DFT results

Q: What does r2SCAN+U give for PuK₂RbI₆ (No. 146)?
A: The DOS-weighted average of E − E_VBM over occupied Pu 5f states is -0.66 eV, the n(I 5p) per atom summed over filled states is 5.5 and the DOS-weighted average of E − E_VBM over occupied I 5p states is -1.09 eV.